Q: What does r2SCAN+rVV10 give for a vacuum-separated Hf0.5Zr0.5O2 (111) slab containing 8 cation layers and constructed from the monoclinic structure (space group P21/c) (Hf and Zr in alternate planes, with 4 H2O taken up on each face per 49 Å² cell) (remark: not checked against measurements)?
A: The tensile (+) or compressive (−) surface stress along the cell's 7.29 Å axis is 1.27 N/m, the in-plane surface stress normal to the 7.29 Å lattice vector (positive = tensile) is -0.58 N/m and the absolute value of the shear surface stress τ_xy with x parallel to the 7.29 Å lattice vector is 0.34 N/m.